{"compound": "Hg3Ga2S6", "space_group": "P21", "method": "r2SCAN", "ΔHf [eV per atom]": -0.49}